Relaxed structures from a DFT study of N on P's site at the P core of the 30° Shockley partial in InP (F-43m)

They can include metastable forms and reference structures, such as a clean host or a free molecule. Learned potentials proposed many of the starting structures, and made any amorphous part.

The defect in the dipole's cell (In288NP287, charge -2), relaxed in r2SCAN:
576
Lattice="22.3452 -20.4671 0.9988 21.172 20.4671 -0.9253 0 0 16.707" pbc="T T T"
P 13.008 9.786 -0.412
In 27.552 7.234 -0.251
In 15.435 10.628 -0.278
In 29.914 10.68 -0.328
P 17.895 6.39 -0.236
P 25.146 6.378 -0.195
In 20.312 7.229 -0.195
P 20.29 9.785 -0.205
P 27.521 9.788 -0.246
In 22.705 10.637 -0.196
P 15.471 13.192 -0.248
P 22.714 13.191 -0.151
In 17.896 14.042 -0.166
In 25.125 14.054 -0.178
In 25.216 3.823 -0.138
P 17.973 16.6 -0.069
P 25.159 16.602 -0.092
P 13.523 -0.47 0.044
In 20.402 17.468 -0.042
In 27.994 -2.982 0.228
In 13.484 -3.012 0.271
P 32.976 -3.742 0.366
In 11.149 -6.418 0.523
In 32.95 -6.324 0.48
P 8.741 -7.253 0.641
P 11.146 -3.91 0.643
In 6.384 -2.966 0.768
In 35.419 -2.927 0.852
N 10.213 -0.645 1.081
P 6.608 -0.441 1.063
P 42.968 -0.441 1.115
In 4.249 0.422 1.077
In 40.578 0.424 1.177
P 35.621 -0.394 1.286
P 4.45 2.982 1.276
In 6.928 3.735 1.391
P 6.944 6.327 1.446
In 35.927 3.893 1.523
P 35.968 6.444 1.562
In 9.364 7.187 1.609
P 11.831 2.872 1.69
P 33.521 3.13 1.692
P 14.228 6.347 1.749
In 31.146 7.301 1.708
P 31.13 9.844 1.739
In 11.795 10.666 1.658
In 14.242 3.771 1.819
P 28.763 6.391 1.831
In 16.648 7.207 1.841
P 16.649 9.772 1.82
In 26.323 10.657 1.848
In 11.977 0.292 1.921
P 19.177 2.975 1.94
In 28.825 3.831 1.889
P 21.526 6.378 1.9
In 23.938 7.232 1.894
P 23.914 9.788 1.888
In 19.07 10.626 1.881
P 19.094 13.186 1.925
P 26.334 13.209 1.893
In 21.512 14.045 1.946
P 31.264 -0.453 1.976
P 26.426 2.97 1.954
In 21.588 3.821 1.96
P 21.575 16.601 2.044
In 23.995 17.47 2.022
P 16.929 -0.426 2.15
P 24.171 -0.444 2.098
In 19.325 0.423 2.115
In 26.571 0.415 2.065
P 21.925 -3.839 2.248
P 19.537 -17.482 2.305
In 21.951 -16.626 2.262
P 22.012 -14.065 2.341
P 19.58 -7.237 2.348
In 21.991 -6.395 2.332
In 17.073 -2.979 2.277
In 24.337 -2.996 2.26
In 33.509 0.662 2.334
In 17.201 -13.189 2.402
In 24.434 -13.222 2.35
P 24.449 -10.659 2.372
P 17.2 -10.636 2.425
In 19.609 -9.792 2.374
In 26.874 -9.822 2.419
P 26.859 -7.258 2.38
In 14.737 -6.379 2.438
P 14.685 -3.831 2.382
P 29.232 -3.842 2.35
In 31.652 -2.952 2.391
In 29.279 -6.401 2.455
In 9.862 -2.479 2.494
P 31.73 -10.695 2.555
In 12.368 -9.784 2.568
P 12.344 -7.241 2.606
P 34.164 -7.221 2.596
In 7.562 -6.344 2.732
In 36.599 -6.401 2.828
P 7.612 -3.809 2.806
P 36.661 -3.84 2.923
In 39.111 -3.008 3.025
P 2.989 -0.441 3.123
In 8.362 0.065 3.069
P 39.372 -0.458 3.246
In 0.609 0.429 3.168
In 36.983 0.376 3.357
P 8.171 2.766 3.438
P 37.099 2.961 3.575
In 10.546 3.705 3.727
P 10.589 6.299 3.716
In 34.772 7.282 3.667
In 32.379 3.991 3.808
P 32.344 6.519 3.799
In 12.997 7.2 3.818
P 13.007 9.78 3.764
In 29.925 10.683 3.836
P 15.497 2.955 3.943
P 17.878 6.362 3.941
In 27.556 7.246 3.92
P 27.526 9.798 3.925
In 15.43 10.632 3.897
P 15.457 13.197 3.929
P 30.035 2.969 3.963
In 17.923 3.8 4.008
In 25.213 3.824 4.034
P 25.152 6.38 3.978
In 20.296 7.214 3.981
P 20.284 9.773 3.97
In 22.7 10.632 3.978
P 22.716 13.189 4.023
In 17.884 14.041 4.014
In 25.129 14.059 3.989
In 30.121 0.389 4.104
P 22.811 2.969 4.055
P 17.947 16.599 4.121
P 25.187 16.61 4.089
In 20.372 17.466 4.138
P 27.731 -0.453 4.19
P 13.093 -0.443 4.211
P 20.573 -0.44 4.186
In 15.549 0.397 4.159
In 22.965 0.416 4.176
P 23.142 -17.477 4.349
In 20.707 -2.992 4.33
In 18.322 -16.629 4.402
In 25.575 -16.632 4.356
P 25.639 -14.066 4.441
In 20.802 -13.212 4.434
P 23.208 -7.247 4.428
In 18.368 -6.391 4.438
P 25.563 -3.852 4.368
P 18.308 -3.839 4.357
In 13.401 -2.986 4.44
In 27.981 -2.997 4.412
P 18.391 -14.065 4.476
In 28.075 -13.239 4.508
P 20.814 -10.651 4.461
P 28.097 -10.667 4.518
In 15.996 -9.79 4.523
In 23.23 -9.807 4.456
P 15.968 -7.242 4.505
In 25.628 -6.41 4.456
P 32.991 -3.731 4.541
P 13.596 -10.643 4.62
In 30.522 -9.807 4.623
P 30.534 -7.229 4.562
In 11.095 -6.282 4.649
P 10.977 -3.709 4.608
In 32.954 -6.317 4.655
P 8.732 -7.241 4.803
In 6.425 -2.949 4.92
In 35.459 -2.969 5.023
P 6.624 -0.405 5.075
In 33.594 0.655 5.133
In 4.241 0.419 5.206
P 42.889 -0.44 5.304
In 40.501 0.426 5.38
P 4.444 2.981 5.438
P 35.84 -0.47 5.49
In 6.918 3.752 5.46
P 6.939 6.338 5.593
In 35.953 3.899 5.681
P 35.977 6.448 5.742
In 9.363 7.186 5.773
In 11.793 10.665 5.831
P 11.825 2.882 5.9
P 33.565 3.106 5.865
P 14.225 6.35 5.933
In 31.139 7.307 5.905
P 31.126 9.847 5.915
In 14.25 3.778 6.012
In 28.813 3.834 6.03
P 28.757 6.393 6.002
In 16.649 7.207 6.017
P 16.647 9.771 5.993
In 26.312 10.627 6.022
P 19.177 2.97 6.108
P 26.417 2.969 6.126
In 21.589 3.814 6.133
P 21.522 6.37 6.073
In 23.934 7.22 6.066
P 23.903 9.774 6.063
In 19.069 10.622 6.055
P 19.094 13.181 6.097
P 26.301 13.176 6.07
In 21.511 14.043 6.115
P 16.92 -0.437 6.211
P 31.468 -0.383 6.179
In 19.32 0.416 6.232
P 21.568 16.599 6.211
In 23.982 17.476 6.178
P 24.146 -0.449 6.287
In 26.535 0.414 6.264
In 21.93 -16.621 6.438
P 21.922 -3.842 6.433
In 17.073 -2.986 6.423
In 24.333 -3 6.441
P 19.515 -17.48 6.483
P 22.004 -14.06 6.518
In 24.424 -13.21 6.523
P 24.448 -10.648 6.548
P 19.579 -7.238 6.531
In 21.991 -6.397 6.512
P 14.686 -3.852 6.491
P 29.258 -3.819 6.523
In 12.041 0.369 6.457
In 17.208 -13.187 6.577
P 17.202 -10.634 6.607
In 19.61 -9.793 6.554
In 26.875 -9.811 6.595
P 26.867 -7.246 6.556
In 14.741 -6.402 6.588
In 29.291 -6.384 6.63
In 31.681 -2.908 6.566
P 31.729 -10.697 6.729
In 12.369 -9.801 6.699
P 12.341 -7.256 6.676
P 34.161 -7.223 6.773
In 7.53 -6.431 6.911
In 9.939 -3.102 6.878
In 36.595 -6.405 7.017
P 7.527 -3.895 7.004
P 36.647 -3.845 7.131
In 39.089 -2.993 7.216
P 2.957 -0.431 7.258
In 0.583 0.435 7.318
In 7.616 0.399 7.268
P 39.313 -0.44 7.473
In 36.922 0.457 7.612
P 8.082 2.93 7.612
P 9.899 -0.636 7.731
P 37.097 3.014 7.768
In 34.761 7.288 7.843
In 10.549 3.716 7.928
P 10.572 6.307 7.896
P 13.004 9.783 7.941
In 32.365 3.907 7.956
P 32.352 6.46 7.965
In 12.989 7.205 7.998
In 29.909 10.651 8.018
P 15.548 2.97 8.119
P 29.998 3.001 8.129
P 17.893 6.384 8.117
In 27.548 7.221 8.1
P 20.285 9.78 8.147
P 27.514 9.775 8.103
In 15.432 10.626 8.074
P 15.467 13.189 8.105
In 30.176 0.453 8.209
P 22.807 2.964 8.233
In 17.957 3.829 8.182
In 25.213 3.816 8.213
P 25.142 6.371 8.157
In 20.31 7.224 8.157
In 22.7 10.629 8.155
P 22.702 13.184 8.201
In 17.892 14.041 8.188
In 25.111 14.038 8.167
P 27.782 -0.437 8.337
In 15.831 0.428 8.335
P 17.963 16.599 8.288
P 25.133 16.59 8.259
In 20.39 17.468 8.317
P 13.493 -0.486 8.396
P 20.52 -0.435 8.356
In 22.925 0.409 8.357
P 23.135 -17.473 8.517
In 25.567 -16.618 8.513
P 18.284 -3.832 8.528
P 25.574 -3.843 8.543
In 20.69 -2.988 8.503
In 18.331 -16.617 8.589
P 25.633 -14.058 8.612
In 20.804 -13.207 8.615
P 20.818 -10.647 8.64
In 23.234 -9.803 8.636
P 23.214 -7.244 8.606
In 18.356 -6.388 8.613
In 25.634 -6.402 8.632
In 13.536 -3.038 8.612
In 27.994 -2.982 8.581
P 18.393 -14.056 8.658
In 28.071 -13.244 8.668
P 28.095 -10.67 8.69
In 15.982 -9.791 8.7
P 15.95 -7.237 8.681
P 30.53 -7.232 8.739
P 32.976 -3.741 8.72
P 13.571 -10.624 8.795
In 30.519 -9.809 8.797
In 11.177 -6.559 8.831
In 32.95 -6.323 8.833
P 11.216 -4.048 8.834
P 8.737 -7.28 8.98
In 6.358 -3.012 9.105
In 35.419 -2.926 9.207
P 6.386 -0.455 9.31
In 4.057 0.459 9.394
P 42.945 -0.441 9.495
In 40.559 0.425 9.544
P 35.625 -0.393 9.644
P 4.407 2.999 9.618
In 6.868 3.817 9.679
P 6.923 6.381 9.784
In 35.926 3.896 9.881
P 35.965 6.449 9.922
P 9.973 -0.64 9.977
P 33.521 3.131 10.048
In 9.362 7.197 9.959
In 11.795 10.67 10.011
P 11.892 2.919 10.053
P 14.244 6.381 10.105
In 31.145 7.292 10.061
P 31.13 9.835 10.091
In 14.299 3.819 10.179
In 28.824 3.827 10.242
P 28.761 6.386 10.184
In 16.666 7.225 10.196
In 23.937 7.225 10.246
P 16.656 9.786 10.174
P 23.907 9.78 10.241
In 19.076 10.633 10.235
In 26.316 10.632 10.2
P 26.312 13.185 10.241
P 31.265 -0.452 10.331
P 19.183 2.975 10.29
P 26.424 2.968 10.306
In 21.593 3.82 10.312
P 21.526 6.376 10.252
P 19.096 13.192 10.279
In 21.514 14.047 10.3
P 24.167 -0.445 10.445
In 12.253 0.399 10.425
In 26.568 0.413 10.415
P 21.575 16.604 10.399
In 23.993 17.47 10.377
P 16.946 -0.43 10.484
In 19.34 0.422 10.454
In 21.938 -16.62 10.618
P 21.92 -3.839 10.6
In 17.096 -2.983 10.626
In 24.334 -2.997 10.613
P 19.527 -17.48 10.662
P 22.007 -14.06 10.698
In 24.427 -13.215 10.706
P 24.446 -10.653 10.728
In 19.607 -9.793 10.729
P 26.857 -7.255 10.734
P 19.577 -7.236 10.702
In 21.99 -6.395 10.685
P 14.708 -3.851 10.727
P 29.231 -3.84 10.704
In 31.651 -2.951 10.745
In 33.511 0.664 10.69
In 17.2 -13.189 10.757
P 17.198 -10.635 10.78
In 26.871 -9.818 10.77
In 14.75 -6.404 10.786
In 29.279 -6.399 10.808
In 9.97 -3.103 10.829
P 31.728 -10.688 10.907
In 12.376 -9.817 10.921
P 34.164 -7.219 10.95
P 12.358 -7.274 10.955
In 7.544 -6.431 11.083
P 7.566 -3.885 11.147
In 36.6 -6.399 11.182
In 7.84 0.416 11.216
P 36.66 -3.839 11.278
In 39.11 -3.007 11.384
P 2.981 -0.439 11.51
In 0.595 0.431 11.548
P 39.372 -0.458 11.619
In 36.982 0.377 11.719
P 8.146 2.928 11.753
P 37.099 2.964 11.933
In 34.769 7.29 12.03
In 10.61 3.72 12.097
P 10.588 6.311 12.067
P 13.009 9.789 12.118
In 32.379 3.993 12.164
P 32.342 6.521 12.156
In 13.001 7.212 12.177
In 29.927 10.668 12.193
P 15.533 2.973 12.302
P 30.034 2.97 12.318
P 17.892 6.377 12.296
P 25.152 6.38 12.333
In 20.309 7.225 12.336
In 27.557 7.242 12.274
P 20.292 9.783 12.324
P 27.526 9.795 12.28
In 15.434 10.638 12.252
In 22.707 10.638 12.334
P 15.461 13.203 12.283
In 25.138 14.059 12.348
P 22.813 2.97 12.409
In 17.953 3.818 12.365
In 25.215 3.823 12.388
P 22.724 13.196 12.376
In 17.888 14.045 12.37
P 25.209 16.616 12.433
P 27.727 -0.452 12.543
P 20.577 -0.437 12.535
In 15.675 0.422 12.543
In 22.969 0.416 12.527
In 30.118 0.39 12.457
P 17.954 16.603 12.477
In 20.38 17.468 12.498
P 13.261 -0.443 12.629
P 23.134 -17.475 12.703
In 25.562 -16.623 12.716
P 25.561 -3.852 12.722
P 18.308 -3.837 12.717
In 20.709 -2.99 12.685
In 18.321 -16.627 12.762
P 18.39 -14.063 12.834
P 25.633 -14.061 12.799
In 20.801 -13.211 12.794
P 20.813 -10.649 12.817
In 23.23 -9.806 12.814
P 23.206 -7.246 12.784
In 18.369 -6.39 12.794
In 25.628 -6.411 12.812
In 13.478 -2.993 12.799
In 27.979 -2.996 12.766
In 28.063 -13.222 12.868
P 28.094 -10.655 12.873
In 15.995 -9.791 12.881
P 15.967 -7.242 12.866
P 30.534 -7.225 12.916
P 32.99 -3.729 12.895
P 13.59 -10.633 12.995
In 30.522 -9.802 12.977
In 11.124 -6.359 13.022
In 32.954 -6.315 13.009
P 11.071 -3.786 13.029
P 8.738 -7.254 13.164
In 6.464 -2.997 13.293
In 35.458 -2.969 13.378
P 6.777 -0.443 13.422
In 4.334 0.41 13.542
In 33.59 0.657 13.489
P 42.909 -0.441 13.691
In 40.517 0.426 13.749
P 35.834 -0.469 13.847
P 4.458 2.974 13.783
In 6.904 3.792 13.851
P 6.941 6.364 13.948
In 35.952 3.902 14.037
P 35.976 6.451 14.101
In 9.37 7.198 14.132
P 11.857 2.885 14.246
P 33.563 3.108 14.221
In 11.796 10.67 14.187
P 14.237 6.366 14.285
In 31.14 7.314 14.262
P 16.655 9.783 14.347
P 31.126 9.855 14.279
In 14.267 3.795 14.362
In 28.813 3.838 14.385
P 21.529 6.378 14.429
P 28.758 6.397 14.359
In 16.658 7.22 14.371
In 23.94 7.226 14.421
P 23.908 9.78 14.419
In 19.077 10.631 14.41
In 26.317 10.633 14.379
P 26.309 13.182 14.427
P 31.464 -0.382 14.533
P 19.188 2.977 14.469
P 26.417 2.972 14.482
In 21.598 3.822 14.49
P 19.105 13.19 14.451
In 21.524 14.051 14.473
In 24.015 17.484 14.537
P 16.972 -0.432 14.601
P 24.144 -0.447 14.643
In 19.358 0.424 14.6
In 26.534 0.416 14.619
P 21.594 16.608 14.562
P 19.521 -17.479 14.84
In 21.938 -16.623 14.803
P 21.92 -3.839 14.789
In 17.081 -2.984 14.793
In 24.332 -2.998 14.796
In 12.068 0.346 14.786
P 22.007 -14.062 14.876
In 17.207 -13.184 14.934
In 24.428 -13.213 14.89
P 24.45 -10.651 14.906
In 19.609 -9.79 14.91
P 19.578 -7.235 14.888
P 26.868 -7.248 14.913
In 21.989 -6.395 14.868
P 14.693 -3.848 14.879
P 29.257 -3.818 14.877
In 31.679 -2.908 14.921
P 17.2 -10.63 14.966
In 26.877 -9.815 14.959
In 14.744 -6.395 14.952
In 29.29 -6.384 14.985
P 31.731 -10.689 15.082
In 12.364 -9.773 15.079
P 12.337 -7.224 15.093
P 34.163 -7.219 15.127
In 7.538 -6.422 15.276
In 9.985 -3.07 15.271
In 36.598 -6.403 15.372
P 7.566 -3.891 15.373
P 36.65 -3.844 15.484
In 39.092 -2.994 15.57
P 3.083 -0.428 15.624
In 0.678 0.426 15.675
In 7.775 0.394 15.682
P 39.311 -0.441 15.828
In 36.922 0.456 15.966
P 8.102 2.947 15.958
P 10.049 -0.634 16.098
P 37.101 3.012 16.12
P 10.579 6.316 16.245
In 34.759 7.297 16.2
In 10.562 3.725 16.269
In 32.364 3.911 16.311
P 32.352 6.464 16.321
In 12.993 7.208 16.352
P 15.547 2.98 16.475
P 29.998 3.003 16.483
In 17.954 3.835 16.539
In 30.174 0.455 16.563
P 22.81 2.968 16.591
P 20.529 -0.431 16.73
P 27.781 -0.436 16.691
In 15.837 0.442 16.703
In 22.932 0.413 16.719
P 23.162 -17.479 16.872
In 18.335 -16.618 16.944
In 25.598 -16.641 16.888
P 18.286 -3.829 16.896
P 25.575 -3.843 16.897
In 20.691 -2.984 16.863
P 18.395 -14.057 17.012
P 25.647 -14.075 16.968
In 20.805 -13.208 16.971
P 20.819 -10.648 16.993
In 23.235 -9.803 16.991
P 15.948 -7.229 17.047
P 23.215 -7.244 16.959
In 18.353 -6.385 16.972
In 25.634 -6.402 16.987
In 28.086 -13.262 17.051
P 28.1 -10.683 17.052
In 15.981 -9.782 17.059
P 30.53 -7.234 17.093
P 13.571 -10.616 17.16
In 30.52 -9.812 17.155
